Computed values

Ti-Ni compound Ti<sub>7</sub>Ni<sub>3</sub> (P6<sub>3</sub>mc, No. 186), (10-10) surface, spin polarization neglected | r2SCAN meta-GGA | γ<sub>surf</sub>: 1.91 J/m2
PtSi<sub>3</sub>P<sub>2</sub>(01-1) surface (P1, No. 1) | r2SCAN meta-GGA (remark: may be polar) | γ<sub>surf</sub>: 1.41 J/m2
β-FeSi<sub>2</sub>(211) surface, spin polarization neglected | r2SCAN meta-GGA | γ<sub>surf</sub>: 2.19 J/m2
Hf<sub>3</sub>SiO<sub>8</sub>(310) surface (P-43m, No. 215) | r2SCAN meta-GGA | γ<sub>surf</sub>: 1.65 J/m2
CaCuBi (P63/mmc), (10-12) surface | r2SCAN meta-GGA | γ<sub>surf</sub>: 0.65 J/m2
Hf3Zn5 (Cmcm), (110) surface | r2SCAN meta-GGA | γ<sub>surf</sub>: 1.67 J/m2
Fe-Ir compound Fe<sub>3</sub>Ir<sub>4</sub> (I4/mmm, No. 139), (105) surface | r2SCAN meta-GGA | γ<sub>surf</sub>: 2.38 J/m2
Ca<sub>3</sub>(AsO<sub>4</sub>)<sub>2</sub>(10-11) surface (R-3m, No. 166) | r²SCAN+rVV10 | γ<sub>surf</sub>: 0.91 J/m2
Co-Sn compound CoSn (P2<sub>1</sub>3, No. 198), (110) surface | r2SCAN meta-GGA | γ<sub>surf</sub>: 0.80 J/m2
titanium tin oxide Ti<sub>3</sub>SnO<sub>8</sub> (Cmmm, No. 65), (010) surface | r2SCAN meta-GGA | γ<sub>surf</sub>: 0.72 J/m2
RbCu2S3 (C2/m), (110) surface | r2SCAN meta-GGA | γ<sub>surf</sub>: 0.05 J/m2
δ-FeAl<sub>3</sub>Si<sub>2</sub>(110) surface (Pbcn, No. 60), spin polarization neglected | DFT (PBEsol) | γ<sub>surf</sub>: 1.45 J/m2
Mn-Fe-Al compound Mn<sub>2</sub>Fe<sub>5</sub>Al (I4/mmm, No. 139), (112) surface | r2SCAN meta-GGA | γ<sub>surf</sub>: 2.34 J/m2
MnFe4 (Fmmm), (101) surface | r2SCAN meta-GGA | γ<sub>surf</sub>: 2.12 J/m2
Mg-Co-Ga compound MgCoGa (Imma, No. 74), (121) surface | DFT (PBEsol) | γ<sub>surf</sub>: 1.42 J/m2
titanium antimonide Ti<sub>5</sub>Sb (C2/m, No. 12), (11-2) surface | r2SCAN meta-GGA | γ<sub>surf</sub>: 1.67 J/m2
Dy-Th-Ni compound DyThNi<sub>4</sub> (Pmmm, No. 47), (102) surface | r2SCAN meta-GGA | γ<sub>surf</sub>: 1.34 J/m2
Fe-Co-Ga compound Fe<sub>7</sub>Co<sub>4</sub>Ga (P-1, No. 2), (101) surface | r2SCAN meta-GGA | γ<sub>surf</sub>: 2.42 J/m2
thallium tin sulfide Tl<sub>2</sub>Sn<sub>2</sub>S<sub>5</sub> (C2/c, No. 15), (110) surface | r²SCAN+rVV10 | γ<sub>surf</sub>: 0.34 J/m2
Ca-Rh compound CaRh (Pm-3m, No. 221), (221) surface | r2SCAN meta-GGA | γ<sub>surf</sub>: 1.12 J/m2
molybdenum manganese silicide Mo<sub>2</sub>Mn<sub>3</sub>Si (P6<sub>3</sub>/mmc, No. 194), (21-30) surface | r2SCAN meta-GGA | γ<sub>surf</sub>: 2.26 J/m2
titanium zinc oxide Ti<sub>4</sub>Zn<sub>2</sub>O (Fd-3m, No. 227), (211) surface | r2SCAN meta-GGA | γ<sub>surf</sub>: 1.95 J/m2
strontium lanthanum oxide Sr<sub>2</sub>La<sub>2</sub>O<sub>5</sub> (Cmce, No. 64), (010) surface | r2SCAN meta-GGA | γ<sub>surf</sub>: 0.94 J/m2
cobalt gallium germanide Co<sub>4</sub>GaGe<sub>3</sub> (R3, No. 146), (2-1-13) surface | r2SCAN meta-GGA | γ<sub>surf</sub>: 1.45 J/m2